Formula & Space group & Theory & Result \\
\hline
KLi$_3$Mn$_4$F$_{12}$ & Im$\bar{3}$ & HSE06 & calculated least direct gap 5.52 eV \\
Ag$_6$TiCl$_{12}$ & R$\bar{3}$ & r2SCAN+rVV10 & mean Bader basin volume (Ag) 18.9 Å³; mean Bader basin volume (Ti) 8.3 Å³; mean Bader basin volume (Cl) 26.0 Å³ \\